DFT results

Compound; Space group; System; Functional; Remark; Result
FeSbTe; P21/c; -; r2SCAN; -; calculated band-gap energy 0.43 eV
CdSiCl6; R-3, No. 148; -; mBEEF; -; conduction-band effective mass 0.56 m_0
Zr2MnFeIr2Al2; P-4m2; -; SCAN+rVV10; doubtful: it includes the strain energy of another functional's geometry; formation energy -0.75 eV atom⁻¹
zinc metagermanate; Amm2, No. 38; -; LDA; -; volume 13.9 A^3/atom
Hf3NbO8; Cmmm, No. 65; +4.5% [010] uniaxial strain; PET-MAD-S 1.6 (machine-learned potential); -; "ΔE vs. the undeformed cell 36.18 meV per atom; longitudinal stress in uniaxial tension (+) or compression (−) 23.71 GPa"
Tb2O3; P-3m1; -1% biaxial strain in the (0001) plane; SevenNet-0 (machine-learned potential); -; "ΔE vs. the undeformed cell 2.356 meV per atom; ⟨σ_∥⟩ (tension positive) -2.766 GPa"
In2AlSb3; I4/mmm; -3% uniaxial strain along [110]; r2SCAN; -; "unit cell dimension a 4.177 Å; unit-cell edge length c 18.03 Å; mass density 6.570 g/cc; average nearest-neighbor distance ⟨d_NN⟩ 2.880 Å; d_min(In–first shell) 2.904 Å; longest In–X distance (X = first-shell neighbor) 3.096 Å"
MnCd2Bi3S6; C2/m, No. 12; same cell size and shape as MnCo2Bi3S6; HSE06; -; calculated band-gap energy 0.00 eV
ordered SnSe1.5Te0.5; P3m1, No. 156; -; r2SCAN+rVV10; -; "mass density 6.155 g/cc; average nearest-neighbor distance ⟨d_NN⟩ 2.833 Å; unit cell dimension a 3.892 Å; unit-cell edge length c 12.38 Å; ⟨d⟩ from the Sn site to its 6 NNs 2.930 Å"
Cd8SeTe7; R3m; -; MACE-MPA-0 (machine-learned potential); -; bulk modulus B 34 GPa
SnInBiTe4; -; nanosheet; GW (G₀W₀@PBE); -; calculated band-gap energy 0.55 eV
AlSr2NbO6; P4/mmm, No. 123; -; MACE-MPA-0 (machine-learned potential); -; formation energy -3.05 eV atom⁻¹